DFT results

| formula | space group | system | theory | remark | result | measured |
|---|---|---|---|---|---|---|
| CaZrO3 (calcium zirconium oxide) | Cmcm, #63 | (010)-oriented surface, 5.2-Å-thick slab | r2SCAN+D3(BJ) | - | specific surface energy 2.06 J/m^2 | - |
| InGaAl2B2As6 | Pm | - | PBEsol | doubtful: the gap is so narrow that the bands may be crossed or inverted | calculated electronic band gap 0.02 eV | - |
| Ta4Nb2C5(110) slab | C2/m, #12 | 13.5-Å-thick slab | r2SCAN+SOC | - | vacuum work function 3.61 eV | - |
| Co7NiCu4 | P3m1, #156 | - | PBEsol | - | enthalpy of formation 0.04 eV per atom | - |
| keatite (silicon dioxide) | - | - | M08-SO | - | calculated max. energy gap near EF 9.978 eV; calculated ε(lowest unoccupied) − ε(highest occupied) 9.978 eV | SiO2 (α-quartz, P3121): band gap = 8.9 eV |
| Sr2TlSbO6 | R-3, #148 | neutral V_{O}, 30-atom simulation cell, with respect to the elemental phases | r²SCAN | - | defect formation energy 2.73 eV | - |
| LiP | P21/c | (010) surface, 9.8 Å film | HSEsol | doubtful: it includes the strain energy of another functional's geometry | specific surface energy 0.92 J/m^2 | - |
| BaMnP2Se8(10-10) slab | P-3, #147 | 10.5-Å-thick slab | HSE06 | - | max. atomic spin moment ms 3.870 μB | - |
| Sc4AgZn5(110) slab | P4/mmm, #123 | 9.3-Å-thick slab | r²SCAN | - | ⟨dNN⟩ 2.774 Å; film thickness measured between the outermost atomic centers 7.246 Å; shortest nearest-neighbor distance 2.651 Å | - |
| TaCo2Ni | - | thin (100)-oriented layer, ~9 Å thick, outermost Co replaced by Ir | r²SCAN | - | mean density of states in a window of roughly ±0.2 eV centred on EF 0.669 states/eV per atom; spin polarisation near the Fermi level -22.94 %; max. atomic spin moment ms 1.676 μB | - |
| Ni2In3 | P-3m1, #164 | Mn_{In} (11-fold site), substitution level 1/18 | r²SCAN | - | spin polarisation near the Fermi level 0.51 %; M_tot per cell 4.374 μB; max. atomic spin moment ms 4.140 μB | - |
| D019 Ti3In | P63/mmc | Sn substituting for In, 1 in 6 | optB88-vdW | - | mean density of states in a window of roughly ±0.4 eV centred on EF 1.254 states/eV per atom | - |